Calculated properties

According to RPBE at r2SCAN's lattice, Bi on Si's site next to interstitial N in diamond cubic Si in Fd-3m (charge +2, Cs symmetry, local vibrational mode: the 2nd highest of 3) has a harmonic mode frequency ω (64-site supercell, Brillouin zone sampled at one point) of 825 1/cm.